DFT results

LiNiInF6 (space group P42nm); r2SCAN+U; calculated energy gap: 4.7 eV
La-Pd-Zn-Ga compound La2Pd3ZnGa4 (space group P-4m2, No. 115); r²SCAN; calculated energy gap: 0.0 eV
cesium manganese zirconium fluoride CsMnZrF7 (space group Cmcm, No. 63); HSE; calculated energy gap: 6.0 eV
NpBr2Cl2 (space group Cmmm, No. 65); HSE; calculated energy gap: 2.6 eV
CdP2O6 (space group C2/c, No. 15); HSE; calculated energy gap: 6.1 eV
Ca5CrN5 (space group C2/m); HSE; calculated energy gap: 0.6 eV
C6H5AlO6P2 (space group P21/c); HSE; calculated energy gap: 5.0 eV
hafnium zirconium nitride HfZr4N6 (space group Cmcm, No. 63); HSE; calculated energy gap: 0.0 eV
magnesium vanadium oxide Mg3VO4 (space group Cmmm, No. 65); GW (G0W0 from r2SCAN); calculated energy gap: 3.4 eV
nickel palladium telluride Ni3PdTe8 (space group C2/m, No. 12); HSE; calculated energy gap: 0.0 eV
sodium dysprosium holmium sulfide Na2DyHoS4 (space group P2/m, No. 10); HSE (remark: 4f levels left out); calculated energy gap: 3.2 eV
MnRhPuO6 (space group C2/c); HSE; calculated energy gap: 1.3 eV
LiTbO2 (space group Pnma); HSE (remark: 4f levels left out); calculated energy gap: 6.2 eV
Ti-Ga compound Ti5Ga (space group P-62m, No. 189); r²SCAN; calculated energy gap: 0.0 eV
CeCu6O8Br (space group Fm-3m, No. 225); HSE; calculated energy gap: 0.0 eV
sodium lithium mercury oxide NaLiHgO2 (space group P3m1, No. 156); HSE; calculated energy gap: 1.4 eV
Ni-Pt-Zn compound NiPt2Zn4 (space group R-3m, No. 166); r²SCAN; calculated energy gap: 0.0 eV
Ca3AgGa3Sn2 (space group P-62m); r²SCAN; calculated energy gap: 0.0 eV
Ni2Te3Se (space group C2/m, No. 12); r2SCAN+rVV10; calculated energy gap: 0.0 eV
Ti-Ir-Zn-Ga compound TiIrZnGa (space group F-43m, No. 216); HSE; calculated energy gap: 0.7 eV
Sc2NiP2 (space group P63/mmc); HSE; calculated energy gap: 0.0 eV
Sr-Ni-In compound SrNiIn6 (space group P4/mmm, No. 123); r²SCAN; calculated energy gap: 0.0 eV
bismuth scandium oxide Bi3ScO6 (space group P21/c, No. 14); HSE; calculated energy gap: 3.3 eV
C7H6BFO3 (space group P-1, No. 2); HSE; calculated energy gap: 3.9 eV